1. IrSi3P3 in P1: r²SCAN+rVV10 D_calc 5.28 g/cm³, energy relative to competing phases 113 meV per atom, cohesive energy 5.09 eV/atom
2. (001)-oriented LiRu3Al4 surface in Pmmm: r2SCAN vacuum work function 3.06 eV
3. YPtZn in Pnma: r2SCAN atomic volume 19.4 Å³/atom
4. HfTeS in P3m1: r²SCAN+rVV10 B0 33 GPa
5. beta-DyAl3: PBEsol (remark: 4f moments left out) magnetic moment 0.00 μB per atom
6. Ti2Ni-type Hf2Rh: r²SCAN+rVV10 D_calc 13.26 g/cm³, cohesive energy 7.03 eV/atom, N(EF) 0.799 per eV per atom
7. GaAl3N4 in Cm: HSE06 formation energy -1.27 eV/atom
8. Mg4Sb2O9 in P-3c1: HSE06 calculated smallest direct band-gap energy Eg,dir 4.97 eV, calculated electronic band gap Eg with SOC included 4.93 eV, D_calc 5.00 g/cm³, energy relative to competing phases -15 meV per atom
9. Y2IrGe2 in C2/m, neutral point defect V_Y: HSE06 ΔM_tot per vacancy 0.00 μ_B
10. Mn6Ga2C in Fm-3m: r2SCAN modulus of elasticity in shear 66 GPa, tensile modulus 164 GPa
11. Ba4As3 in I-43d: r2SCAN (remark: with most of the surface rearranged) crystal elongation from the Wulff construction 1, flatness of the Wulff construction 1, area fraction of the dominant facet family in the Wulff shape 100 %, mean specific surface energy of the Wulff polyhedron 0.33 J/m2, formation energy at a particle size of 5 nm -1.197 eV/atom, particle sphericity from the Wulff construction 0.81
12. La2Ga2Se in R-3m: r2SCAN D_calc 6.35 g/cm³, energy relative to competing phases -45 meV per atom, cohesive energy 4.66 eV/atom, N(EF) 0.34 per eV per atom
13. (10-12)-oriented Zr2TiN surface in P63/mmc: r2SCAN vacuum work function 3.55 eV
14. ScCoAl in Cmcm: r2SCAN atomic volume 15.5 Å³/atom
15. (001)-oriented Hf2CoGe2 surface in C2/m, slab: large: r2SCAN energy of oxygen adsorption with the regularized-restored SCAN (r²SCAN) functional -1.81 eV
16. Sn3GeO8 in Immm, interstitial Cu: a hydrogen-like model (on r²SCAN's band mass) (remark: a hydrogen-like estimate) donor level below the CBM 0.02 eV
17. (0001)-oriented Sc5Pb3 surface in P63/mcm: r²SCAN+rVV10 γ_surf 1.17 J/m2
18. (11-20)-oriented Zr5TiN6 surface in P63/mcm: r2SCAN vacuum work function 3.19 eV
19. Hf2N in P42/mnm, dilute Pt solute: r2SCAN solution energy of Pt 1.66 eV, enthalpy of solution of Pt at saturation 4.29 eV, Pt impurity relaxation volume Ω_rel 22.0 Å^3
20. OsS2 (osmium(IV) sulfide) in Pnnm, (101)-oriented surface: r2SCAN IP 4.75 eV
21. In11TiW12O48 in Cmmm: r²SCAN+U (remark: the magnetic order is undecided) magnetic moment 0.18 μB per atom
22. Sr6CaSn(BO3)6 in R-3, point defect Zn_i: the study of a defect (r²SCAN, against HSE06's band edges) defect formation energy at mid-gap under the most favorable growth conditions 2.61 eV, interstitial formation energy at mid-gap (elemental reference) 2.37 eV
23. (0001)-oriented β-gallium monosulfide surface in P63/mmc: band alignment (HSE06, as a correction to r²SCAN+rVV10) height of the HSE06 conduction band edge above the water reduction level at pH 7 0.23 eV, VBM offset below the O₂/H₂O redox level at pH 7 (HSE06) 0.72 eV, HSE06 limiting driving force for water splitting at pH 7 on the most stable surface 0.23 eV
24. Sr5Au2O8 in I4/mmm: r2SCAN B0 102 GPa